{"compound": "cobalt monosilicide (CoSi)", "space_group": "P213", "system": "Ar-for-Co substitution", "method": "RPBE + defect scattering theory", "remark": "not checked against measurements; only the initial slope, as a whole at.% may add far less; may not be converged with the cell's size", "residual resistivity per atomic percent in the dilute limit [μΩ cm per at.%]": 1360}
{"compound": "platinum monosilicide (PtSi)", "space_group": "Pnma", "system": "off-center N on Pt's site", "method": "RPBE + defect scattering theory", "remark": "not checked against measurements; the crystal distorts easily, so it may depend on the cell", "isotropic average of the dilute-limit defect resistivity per at.% [μΩ cm per at.%]": 41.9}
{"compound": "copper (Cu)", "space_group": "Fm-3m", "system": "off-center O on Cu's site", "method": "PBEsol + defect scattering theory", "residual resistivity per atomic percent in the dilute limit [μΩ cm per at.%]": 7.72}
{"compound": "ruthenium monoaluminide (RuAl)", "space_group": "Pm-3m", "system": "W-for-Ru substitution", "method": "r2SCAN + defect scattering theory", "remark": "not checked against measurements", "residual resistivity per atomic percent in the dilute limit [μΩ cm per at.%]": 6.35}
{"compound": "niobium disilicide (NbSi2)", "space_group": "P6222", "system": "off-center P on Nb's site", "method": "LAK + defect scattering theory", "remark": "not checked against measurements", "isotropic average of the dilute-limit defect resistivity per at.% [μΩ cm per at.%]": 65.9}
{"compound": "Mo3Al", "space_group": "Pm-3n", "system": "Al on Mo's site", "method": "LAK + defect scattering theory", "remark": "not checked against measurements", "residual resistivity per atomic percent in the dilute limit [μΩ cm per at.%]": 32.2}
{"compound": "nickel monosilicide (NiSi)", "space_group": "Pnma", "system": "S-for-Ni substitution", "method": "PBEsol + defect scattering theory", "remark": "not checked against measurements", "isotropic average of the dilute-limit defect resistivity per at.% [μΩ cm per at.%]": 29.0}
{"compound": "ZrSi", "space_group": "Cmcm", "system": "off-center Cl on Si's site", "method": "LAK + defect scattering theory", "remark": "not checked against measurements", "isotropic average of the dilute-limit defect resistivity per at.% [μΩ cm per at.%]": 32.3}
{"compound": "metallic silver (Ag)", "space_group": "Fm-3m", "system": "substitutional Pt dopant", "method": "r2SCAN + defect scattering theory", "remark": "spin-orbit coupling would change it", "residual resistivity per atomic percent in the dilute limit [μΩ cm per at.%]": 1.05}
{"compound": "dinickel silicide (Ni2Si)", "space_group": "Pnma", "system": "off-center O on Ni's site, the 4c Ni site whose nearest neighbor is Si at 2.29 Å", "method": "PBEsol + defect scattering theory", "remark": "not checked against measurements; another form has nearly the same energy", "isotropic average of the dilute-limit defect resistivity per at.% [μΩ cm per at.%]": 32.8}
{"compound": "MoSi2", "space_group": "I4/mmm", "system": "off-center P on Mo's site", "method": "LAK + defect scattering theory", "remark": "not checked against measurements; only the initial slope, as a whole at.% may add far less", "isotropic average of the dilute-limit defect resistivity per at.% [μΩ cm per at.%]": 195}
{"compound": "columbium (Nb)", "space_group": "Im-3m", "system": "substitutional Ta dopant", "method": "RPBE + defect scattering theory", "remark": "spin-orbit coupling would change it", "residual resistivity per atomic percent in the dilute limit [μΩ cm per at.%]": 0.162}
{"compound": "zirconium disilicide (ZrSi2)", "space_group": "Cmcm", "system": "F interstitial defect", "method": "r2SCAN + defect scattering theory", "remark": "not checked against measurements; a host atom left its site as it relaxed", "isotropic average of the dilute-limit defect resistivity per at.% [μΩ cm per at.%]": 29.4, "dρ_0,a/dc (c → 0) [μΩ cm per at.%]": 19.5, "specific residual resistivity along the b axis (dilute limit) [μΩ cm per at.%]": 54.5, "specific residual resistivity along the c axis (dilute limit) [μΩ cm per at.%]": 14.2}
{"compound": "Al5W intermetallic", "space_group": "P6322", "system": "W-on-Al antisite defect, the 2b Al site", "method": "LAK + defect scattering theory", "remark": "not checked against measurements; only the initial slope, as a whole at.% may add far less", "isotropic average of the dilute-limit defect resistivity per at.% [μΩ cm per at.%]": 50.9}
{"compound": "CaSi2", "space_group": "R-3m", "system": "interstitial N", "method": "RPBE + defect scattering theory", "remark": "not checked against measurements", "isotropic average of the dilute-limit defect resistivity per at.% [μΩ cm per at.%]": 32.0}
{"compound": "Cu2Al3 intermetallic", "space_group": "P-3m1", "system": "Al self-interstitial", "method": "r2SCAN + defect scattering theory", "remark": "not checked against measurements", "isotropic average of the dilute-limit defect resistivity per at.% [μΩ cm per at.%]": 7.72, "dρ_0,a/dc (c → 0) [μΩ cm per at.%]": 6.31, "specific residual resistivity along the c axis (dilute limit) [μΩ cm per at.%]": 10.6}
{"compound": "zirconium trialuminide (Al3Zr)", "space_group": "I4/mmm", "system": "F interstitial defect, D023 structure", "method": "PBEsol + defect scattering theory", "remark": "not checked against measurements", "isotropic average of the dilute-limit defect resistivity per at.% [μΩ cm per at.%]": 25.5}
{"compound": "scandium trialuminide (Al3Sc)", "space_group": "Pm-3m", "system": "Mn-for-Sc substitution", "method": "RPBE + defect scattering theory", "remark": "not checked against measurements", "residual resistivity per atomic percent in the dilute limit [μΩ cm per at.%]": 13.9}
{"compound": "Al5Mo", "space_group": "R-3c", "system": "interstitial C", "method": "LAK + defect scattering theory", "remark": "not checked against measurements", "isotropic average of the dilute-limit defect resistivity per at.% [μΩ cm per at.%]": 21.9}
{"compound": "scandium monosilicide (ScSi)", "space_group": "Cmcm", "system": "off-center Cl on Si's site", "method": "PBEsol + defect scattering theory", "remark": "not checked against measurements", "isotropic average of the dilute-limit defect resistivity per at.% [μΩ cm per at.%]": 33.9}
{"compound": "trimolybdenum silicide (Mo3Si)", "space_group": "Pm-3n", "system": "off-center B on Mo's site", "method": "RPBE + defect scattering theory", "remark": "not checked against measurements; another form has nearly the same energy", "residual resistivity per atomic percent in the dilute limit [μΩ cm per at.%]": 15.3}
{"compound": "TiSi2", "space_group": "Cmcm", "system": "W on Si's site, the 4c Si site whose nearest neighbor is Si at 2.51 Å", "method": "PBEsol + defect scattering theory", "remark": "not checked against measurements", "isotropic average of the dilute-limit defect resistivity per at.% [μΩ cm per at.%]": 92.7}
{"compound": "Ru2Al3 intermetallic", "space_group": "I4/mmm", "system": "F interstitial defect", "method": "RPBE + defect scattering theory", "remark": "not checked against measurements", "isotropic average of the dilute-limit defect resistivity per at.% [μΩ cm per at.%]": 42.6}
{"compound": "molybdenum (Mo)", "space_group": "Im-3m", "system": "substitutional Nb dopant", "method": "PBEsol + defect scattering theory", "residual resistivity per atomic percent in the dilute limit [μΩ cm per at.%]": 0.245}